Calculated properties

When orthorhombic CoNi3Cu2Sn2 in Fmmm, No. 69 is calculated with DFT-r2SCAN, the density of states within about 0.2 eV of the Fermi level is 0.419 states/eV per atom.
We ran DFT-HSE06 on triclinic In2P2S2Te5Se in P1, No. 1 (+1% strain along [010], no Poisson relaxation) and found that its calculated band gap is 1.46 eV.
We ran DFT-r2SCAN on orthorhombic Hf2Nb2CN in Cmmm, No. 65 and found that its energy of formation is -0.89 eV per atom.
We ran DFT-r2SCAN on tetragonal ZrInAl2 in I-4m2, No. 119 and found that its resistivity from phonons at 300 K (in the basal plane) is 10.91 μΩ cm, its resistivity from phonons at 300 K (along c) is 11.74 μΩ cm, its electron-phonon coupling constant λ is 0.211 and its electrons' mean free path at 300 K is 15.99 nm.
When monoclinic Ag2SiS3 in C2/c, No. 15 is calculated with DFT-PBEsol, the energy of formation is -0.31 eV per atom.
We ran BEEF-vdW on tetragonal CaIn3Zn in I4mm, No. 107 and found that its energy of formation is -0.20 eV per atom.
When cubic Y6AlGaN2 in Fm-3m, No. 225 is calculated with DFT-r2SCAN, the lattice constant a is 9.506 Å, the density is 5.089 g/cm³, the mean distance to the nearest neighbour is 2.573 Å and the mean distance from N to its 6 nearest neighbours is 2.376 Å.
When orthorhombic LiMgGaO3 in Imm2, No. 44 is calculated with rSCAN (remark: doubtful), the hole mass (harmonic mean over directions) is 1.562 m_e.